| formula | symmetry | method | result |
|---|---|---|---|
| SrNi2TeO6 | R3 | r2SCAN+U | conduction-band density-of-states effective mass 0.39 m_0; effective density of states for electrons at T = 300 K 6.1e+18 per cm³; energy distance to the next-lowest conduction band with the same spin orientation 1.20 eV; hole effective mass 49 m_0; effective hole mass for density of states calculations 26 m_0; effective density of states in the valence band at 300 K 3.4e+21 per cm³ |
| V3LaSr3O12 | Cm | r2SCAN shifted to the HSE06 gap | lowest photon energy with direct absorption coefficient α_dir ≥ 1 μm⁻¹ 5.16 eV; calculated absorption threshold measured from the band-gap energy 0.17 eV; lowest photon energy with direct absorption coefficient α_dir ≥ 10 μm⁻¹ 5.38 eV; α at 589 nm (direct transitions only) 0.00 per μm; ideal solar cell efficiency η (thickness L = 0.5 μm, direct absorption) 0.0 % |